Calculated properties

We ran PBEsol on HSE06 geometries on a strontium–yttrium defect pair (Sr_Hf–Y_Hf) in ferroelectric orthorhombic hafnium dioxide (charge 0, spin 1/2, about C1 symmetry, nucleus: Sr with 8 O at 2.33 to 2.86 Å, part of the defect, 2.47 Å from the atom with the most spin) (remark: a lower, rearranged state exists; the electron may be partly the host's own; the isotropic part lacks core polarization) and found that its isotropic HFC of ⁸⁷Sr is 0.68 MHz and its dipolar hyperfine coupling constant T of ⁸⁷Sr (A∥ = a_iso + 2T) is -0.57 MHz.